Crystal  Symmetry  Method  Result
Mg3Cd3Se2Te4  P3m1  PBEsol  bulk modulus K 41 GPa
TlNiSe  C2/m  PBEsol  formation energy per atom -0.20 eV per atom